At the r2SCAN+rVV10 level, the (010) PtGeTe surface (space group Pca21) (film thickness 12.6 Å) shows an E_vac − E_VBM of 5.15 eV.
At the r²SCAN level, the neutral F self-interstitial in CrSrLiF6 (space group P312) (27-atom host supercell, chemical potentials taken from the elemental phases) shows a formation energy of -0.56 eV.
At the r²SCAN level, InRbSeS (space group P2/m) (remark: doubtful) shows a direction-averaged hole mass mh (harmonic mean) of 0.738 m_0.
At the rVV10 level, a sheet of InGa5Te3Se3 (space group Cm) (2 layers) shows an energy of cleavage of 0.37 J/m2.
At the rVV10 level, the neutral S self-interstitial in AsS (arsenic monosulfide) (space group P212121) (supercell of 32 atoms) shows a maximum atomic displacement in the host lattice of 0.751 Å.
According to PBEsol, an Y dopant on an Au site in In2Au (space group Fm-3m) (1 of 8 replaced) (remark: doubtful) has a DOS within ~0.4 eV of EF of 0.360 states/eV per atom.
At the PBEsol+DMFT level, a (0001) film of Ru4Co (about 11 Å thick ({111} on the underlying cubic axes), with Cu for the outermost Ru) shows a largest lasting magnetic moment of any d shell in the paramagnetic regime of 0.590 μ_B, a largest unscreened (instantaneous) d-shell local moment of 1.622 μ_B and a quasiparticle mass renormalisation of 1.503.
According to PBEsol, a neutral P-on-B antisite in wurtzite boron phosphide (space group P63mc) (in the boron-rich limit, using a cell of 36 atoms) has a formation energy of 4.38 eV.
According to HSE06, the (010) surface of In2BiTe (space group Cmcm) (8.9 Å film) (remark: doubtful: it includes the strain energy of another functional's geometry) has a surface energy per unit area of 0.27 J/m2.
At the rev-vdW-DF2 level, CdV2Br6 (space group C2/m) shows a me* of 0.41 m_0.
According to PET-MAD-S 1.6 (machine-learned potential), Sc6In2N (space group Fm-3m) has a longitudinal sound velocity vl (polycrystalline) of 5.410 km s⁻¹, a transverse elastic wave velocity in the polycrystal of 3.162 km s⁻¹ and a Debye characteristic temperature from elastic data of 383.4 K.
According to PBEsol, the (110) surface of Ba2PoMnO6 (space group Fm-3m) (8.7 Å film) (remark: not the ground state) has a max. atomic spin moment ms of 3.353 μ_B.